| crystal | symmetry | case | functional | remark | result |
|---|---|---|---|---|---|
| Hf2Fe2Ir4Co3NiGa4 | Fmm2 | - | BEEF-vdW | - | calculated band gap 0.0 eV |
| CdGa4P4S | Cm | - | PBE0 | - | calculated widest gap near the Fermi level 3.118 eV; calculated gap between filled and empty levels 3.118 eV |
| InSn2Te3 | P-3m1 | (11-20) surface, 8.8 Å film | DFT-LDA | doubtful: the gap is so narrow that the bands may be crossed or inverted | calculated smallest direct gap 0.492 eV |
| Cu2ZnSiSe4 | P1 | - | GGA-PBEsol | - | volume 21 Å³/atom |
| HfTi4C2N3 | C2/m | (001) surface, 14.5 Å slab | GGA-PBEsol | - | work function 3.8 eV |
| beta-MoSi2 | - | - | DFT-LDA | - | median energy of the optical transitions 2.887 eV |
| MgCd2Se3 | Cm | substitutional P impurity at the Se site (site 2 of 6), 1 out of 12 | mBEEF | doubtful: it includes the strain energy of another functional's geometry | substitution energy 2.4 eV |
| Cr2GaC MAX phase | P6_3/mmc | substitutional Y impurity at the Cr site, 1 out of 16 | r2SCAN+rVV10 | - | density of states within about 0.4 eV of the Fermi level 0.627 states/eV per atom; spin polarisation near the Fermi level 47.76 %; net spin moment of the cell 28.16 μB; largest spin moment on one atom 2.142 μB |
| NiCu6Zn | P4/mmm | neutral Ni antisite on the Zn site, 32-atom supercell, elemental reference states | BLYP | doubtful: it includes the strain energy of another functional's geometry | defect formation energy 0.1 eV |
| Sc6ZrSe8 | I4/mmm | - | HSE06 hybrid DFT | - | density of states within about 0.4 eV of the Fermi level 0.468 states/eV per atom |
| RuNi2Al3 | P-3m1 | substitutional Si impurity at the Al site (next to 6 Ni and 2 Ru), 1 out of 18 | BEEF-vdW | - | density of states within about 0.4 eV of the Fermi level 0.535 states/eV per atom |
| B13C2 | R-3m | substitutional Ga impurity at the B site (next to 5 B and 1 C), 1 out of 52 | optB86b-vdW | - | density of states within about 0.4 eV of the Fermi level 0.181 states/eV per atom |
| Y2Ni6Al3Tl | C2/m | - | r2SCAN meta-GGA | - | density of states within about 0.4 eV of the Fermi level 0.723 states/eV per atom; energy of mixing from YNi3Al2 and YNi3Tl2 in the Cmmm structure 2.413 meV/atom |
| CaZn2GaAl | Imm2 | (100) surface, 12.2 Å slab | r2SCAN+rVV10 | - | work function 4.1 eV |
| CsNa2H3 | Immm | substitutional Li impurity at the Na site, 1 out of 18 | DD-RSH-CAM | - | calculated widest gap near the Fermi level 5.304 eV; calculated gap between filled and empty levels 5.304 eV |
| Mg2Pb2Se3Te | P1 | neutral vacancy on the Mg sublattice (next to 5 Se and 1 Te), 32-atom supercell, elemental reference states | BEEF-vdW | doubtful: it includes the strain energy of another functional's geometry | defect formation energy 2.8 eV |